When C4H5BrN2O [P-1] (at 1 GPa) is calculated with HSE06+D3(BJ), the calculated lowest direct band-gap energy E_dir is 4.952 eV.
We ran MACE-MPA-0 (machine-learned potential) on CrMnAl [I4mm] and found that its frequency of the lowest Γ-point optical mode (negative values denote imaginary frequencies) is 193.7 cm-1.
We ran WC on LaBi2O4I [P4/mmm] (remark: doubtful: it includes the strain energy of another functional's geometry) and found that its formation enthalpy is -1.98 eV atom⁻¹.
We ran r²SCAN on Ca2MoO5 [C2] (-0.75% biaxial strain in the (001) plane) and found that its average volume per atom is 15.0 Å³/atom.
When ZrNbC [P-3m1] (at 5 GPa) is calculated with PBEsol, the average volume per atom is 14.7 Å³/atom.
We ran r²SCAN on CaZn2Si2 [I4/mmm] and found that its formation enthalpy is -0.33 eV atom⁻¹.
When LiNb13O33 [C2/m] (+2.25% shear strain between [100] and [010]) is calculated with PBEsol, the shearing stress is 0.337 GPa.
When Mg5Ag6Al [Immm] (on the lattice of Mg5Ag6In) is calculated with r²SCAN, the bulk modulus B is 64 GPa.